Calculated properties

amorphous In-Ga-Zn oxide (In:Ga:Zn = 1:4:1), Ga atom (bonded to 5 O; 3.61 Å from the defect) at an O vacancy with one H 2.6 Å away (charge -1; as H on metal; the missing O was bonded to 1 In and 2 Ga; the metals nearest to the vacant site are Ga at 1.4 Å, In at 1.9 Å, Ga at 2.1 Å, Zn at 3.1 Å and Ga at 3.4 Å); r²SCAN (remark: such values missed their lab check; a learned potential made the glass; metals trap two of the electrons, and in HSE06 such forms are almost never as stable as charge +1); C_Q(⁷¹Ga): 25.5 MHz; EFG asymmetry parameter η: 0.12
amorphous In-Ga-Zn oxide (In:Ga:Zn = 3:2:1), Ga atom (bonded to 4 O; 2.45 Å from the defect) at an O vacancy (charge 0; the missing O was bonded to 1 In, 1 Ga and 1 Zn; nearest metals In at 1.8 Å, Ga at 2.5 Å, Zn at 2.6 Å, Zn at 2.7 Å and In at 3.3 Å); LAK on r2SCAN geometries (remark: such values missed their lab check; a learned potential made the glass; it may ionize in a larger cell); C_Q(⁷¹Ga): 29.7 MHz
non-crystalline InGaZnO4 formed by cooling at 270 kelvin per picosecond, Ga atom (bonded to 5 O; to 4 O without the defect; 3.85 Å from the defect) at an O vacancy with one H 3.0 Å away (charge -1; as H on metal; the missing O was bonded to 1 In, 1 Ga and 1 Zn; the metals nearest to the vacant site are Zn at 1.6 Å, In at 2.0 Å, Ga at 2.5 Å, Zn at 3.1 Å and Zn at 3.5 Å); r²SCAN (remark: such values missed their lab check; a learned potential made the glass; it may ionize in a larger cell; metals trap two of the electrons, and in HSE06 such forms are almost never as stable as charge +1; includes a lasting rearrangement of the glass; the sign means little, as η is near 1); C_Q(⁷¹Ga): -16.5 MHz; EFG asymmetry parameter η: 1
amorphous InGaZnO_x (In/Ga/Zn molar ratio 2/3/1), Ga atom (bonded to 4 O; 3.58 Å from the defect) at interstitial H (charge -1; as a hydroxyl; nearest metals Ga at 2.4 Å, Ga at 2.8 Å, Zn at 2.8 Å, In at 2.9 Å and In at 3.1 Å); HSE06 on r2SCAN geometries (remark: such values missed their lab check; a learned potential made the glass; it may ionize in a larger cell; metals trap two of the electrons, and in HSE06 such forms are almost never as stable as charge +1; includes a lasting rearrangement of the glass); C_Q(⁷¹Ga): -13.5 MHz
amorphous gallium zinc oxide with an atomic Ga:Zn ratio of 2:1, Ga atom (bonded to 4 O; to 5 O without the defect; 3.33 Å from the defect) at interstitial H (charge -1; as a hydroxyl; nearest metals Ga at 2.4 Å, Zn at 2.5 Å, Zn at 3.1 Å, Ga at 3.1 Å and Zn at 3.2 Å); r²SCAN (remark: such values missed their lab check; a learned potential made the glass; it may ionize in a larger cell; metals trap two of the electrons; the sign means little, as η is near 1); C_Q(⁷¹Ga): 5.2 MHz; EFG asymmetry parameter η: 0.92
amorphous In-Ga oxide (In:Ga = 1:2), Ga atom (bonded to 5 O at 1.85 to 2.06 Å) (the higher in coupling of 2 such), defect-free, quenched sample 5; LAK on r2SCAN geometries (remark: such values missed their lab check; a learned potential made the glass); C_Q(⁷¹Ga): 11.4 MHz
amorphous gallium zinc oxide with an atomic Ga:Zn ratio of 1:1, Ga atom (bonded to 5 O at 1.84 to 2.07 Å), sample 3, generated by quenching, no defect introduced; LAK on r2SCAN geometries (remark: such values missed their lab check; a learned potential made the glass); C_Q(⁷¹Ga): 16.8 MHz
amorphous In-Ga-Zn oxide (In:Ga:Zn = 1:2:1), Ga atom (neighbours O at 1.88, 1.89, 1.89, 1.92 and 2.24 Å; nearest metal Zn at 2.92 Å; 2.38 Å from the defect) at interstitial H (charge +1; as a hydroxyl; nearest metals Ga at 2.4 Å, Ga at 2.4 Å, Zn at 2.6 Å, Zn at 2.7 Å and In at 2.8 Å); HSE06 on r2SCAN geometries (remark: such values missed their lab check; a learned potential made the glass; the sign means little, as η is near 1); C_Q(⁷¹Ga): 16.9 MHz; EFG asymmetry parameter η: 0.98
amorphous indium gallium oxide with an atomic In:Ga ratio of 1:5, Ga atom (bonded to 4 O; 3.88 Å from the defect) at an O vacancy (charge 0; the missing O was bonded to 3 Ga; nearest metals Ga at 1.5 Å, Ga at 1.5 Å, Ga at 3.4 Å, Ga at 3.7 Å and Ga at 3.7 Å); HSE06 on r2SCAN geometries (remark: such values missed their lab check; a learned potential made the glass; includes a lasting rearrangement of the glass); C_Q(⁷¹Ga): -21.3 MHz
amorphous Ga2O3 (a-Ga2O3), Ga atom (bonded to 4 O; 2.81 Å from the defect) at an O vacancy holding one H (charge +1; as H on metal; the missing O was bonded to 3 Ga; nearest metals Ga at 1.9 Å, Ga at 2.0 Å, Ga at 2.4 Å, Ga at 2.8 Å and Ga at 3.6 Å); HSE06 on r2SCAN geometries (remark: such values missed their lab check; a learned potential made the glass); C_Q(⁷¹Ga): 6.4 MHz
amorphous gallium zinc oxide with an atomic Ga:Zn ratio of 5:1, Ga atom (bonded to 4 O; 3.12 Å from the defect) (the lower in coupling of 2 such) at an O vacancy holding one H (charge -1; as H on metal; the missing O was bonded to 2 Ga and 1 Zn; nearest metals Ga at 1.6 Å, Ga at 1.6 Å, Zn at 2.3 Å, Ga at 2.9 Å and Ga at 3.1 Å); r²SCAN (remark: such values missed their lab check; a learned potential made the glass; metals trap two of the electrons); C_Q(⁷¹Ga): -10.4 MHz; EFG asymmetry parameter η: 0.38
amorphous indium gallium oxide with an atomic In:Ga ratio of 2:1, Ga atom (bonded to 4 O; 3.93 Å from the defect) at an O vacancy holding two H (charge +2; as one H on metal and a hydroxyl; the missing O was bonded to 1 In and 2 Ga; nearest metals Ga at 1.8 Å, Ga at 2.0 Å, In at 2.6 Å, In at 3.3 Å and In at 3.3 Å); HSE06 on r2SCAN geometries (remark: such values missed their lab check; a learned potential made the glass; includes a lasting rearrangement of the glass); C_Q(⁷¹Ga): 28.5 MHz
amorphous indium gallium oxide with an atomic In:Ga ratio of 1:1, Ga atom (bonded to 4 O at 1.84 to 1.94 Å), sample 7, generated by quenching, no defect introduced; r2SCAN with semicore states (remark: such values missed their lab check; a learned potential made the glass; the sign means little, as η is near 1); C_Q(⁷¹Ga): 24.2 MHz
amorphous gallium zinc oxide with an atomic Ga:Zn ratio of 1:5, Ga atom (bonded to 4 O at 1.84 to 1.89 Å), sample 4, generated by quenching, no defect introduced; r2SCAN with semicore states (remark: such values missed their lab check; a learned potential made the glass); C_Q(⁷¹Ga): 12.0 MHz